DFT results

Q: What does DFT (PBEsol) give for rhombohedral Mg2CdZn2O5 in R-3m?
A: The formation energy is -1.9 eV per atom.

Task: estimate the DD-r²SCANH result for cubic K6OTe2 in Fm-3m.
Answer: calculated band gap 3.1 eV